DFT results

monoclinic C₂H₃O₇PU [P2₁/c] was studied in r2SCAN+rVV10, where its elastic constant (C11) equals 144 GPa, its elastic constant (C12) equals 37.5 GPa, its elastic constant (C13) equals 12.9 GPa, its elastic constant (C22) equals 131 GPa, its elastic constant (C23) equals 8.2 GPa and its elastic constant (C33) equals 29.9 GPa.

Within r²SCAN, tetragonal Sc₄FeAg₃ [P4/mmm] is found to have a net magnetic moment of 0.1 μB per atom.

Ba3Si4P6 [P21/m] was studied in r²SCAN, where its bulk over shear modulus equals 1.60, its longitudinal sound speed equals 5.22 km/s, its transverse sound speed equals 3.04 km/s, its mean sound speed equals 3.38 km/s, its Debye temperature equals 347 K and its minimum lattice thermal conductivity equals 0.75 W/(m K).

rhombohedral TlYTe₂ [R-3m] was studied in r2SCAN+rVV10, where its hole mass (in the ab plane) equals 0.27 m_e and its hole mass (along c) equals 0.16 m_e.